DFT results

[r²SCAN+D3(BJ)-ATM] InS (P63mc): electron effective mass = 0.18 electron masses; vs lab value: InS (orthorhombic, Pnnm): electron mass 0.4 m_e
[PBEsol] HgZnS2 (Cm), +0.8% biaxial strain in the (001) plane: electron effective mass = 0.06 electron masses
[PBE] Y2GeMoS8 (I-4m2): electron effective mass = 0.53 electron masses
[r²SCAN] Cd2InAl3O8 (Cm): electron effective mass = 0.31 electron masses